DFT results

Within PBEsol, rhombohedral intermetallic Rb2KAu3Bi2 (R-3m) (at 3 GPa) is found to have a computed electronic band gap of 0.60 eV.

tetragonal CaPdRuSi2 (calcium palladium ruthenium silicide) (I-4m2) was studied in HISS, where its computed electronic band gap equals 0.00 eV.

Within HSE06, trigonal Al2GaN2P (P3m1) (-2.25% strain applied along the [11-20] axis) is found to have a computed electronic band gap of 0.00 eV.

monoclinic Sn3Si2C (Cm) was studied in HSE06, where its computed electronic band gap equals 0.00 eV.